DFT-PBEsol predicts that NaCl-type ScBi (+1% [111] uniaxial strain) (remark: without LO-TO splitting) has a maximum zone-center phonon frequency (no LO-TO splitting) of 198 cm⁻¹.

DFT-PBEsol predicts that wurtzite MgO (P63mc) (+0.8% uniaxial strain along [11-20]) has a lowest zone-center optical phonon frequency (negative if imaginary) of 195.9 cm⁻¹ and an ε<sub>∞</sub> (isotropic average) of 3.013. In experiments on unstrained MgO (phase not stated), the electronic permittivity is 2.95 (optical frequencies).